MoReS2Te2 [Cm, monoclinic] / HSE06+D3(BJ) / electronic density of states near the Fermi level (within about 0.4 eV) 0.157 states/eV per atom
HfCrAl4 [Pmma, orthorhombic] / rev-vdW-DF2 / electronic density of states near the Fermi level (within about 0.4 eV) 0.579 states/eV per atom / spin polarization P close to the Fermi level -8.75 % / maximum local spin moment 1.056 μB
V4AuCuC2 [P-6m2], neutral V vacancy (site 2 of 2), 32-atom cell / GGA-PBEsol / electronic density of states near the Fermi level (within about 0.4 eV) 0.733 states/eV per atom
V2Te3, Bi dopant on a Te site (Bi_Te) (site 1 of 3) in a sheet, dopant: Bi, 16.7% / LDA / electronic density of states near the Fermi level (within about 0.4 eV) 0.682 states/eV per atom